[DFT-r2SCAN] a-InGaZnO4, O atom (bonded to 1 In and 2 Ga; 2.88 Å from the defect) at interstitial H (charge -1; as H on metal; nearest metals Ga at 1.9 Å, In at 1.9 Å, Ga at 3.2 Å, Ga at 3.2 Å and Ga at 3.4 Å) (remark: not checked against measurements; a learned potential made the glass; usually not the lowest form at this charge; includes a lasting rearrangement of the glass; without the cell's charged background, about 0.2 eV higher per unit of positive charge; with the core hole its sign may differ): ΔEB(O 1s, initial state) with respect to the pristine-film O average = 0.24 eV, O 1s BE shift (initial state only, same atom, defective minus pristine) = -0.07 eV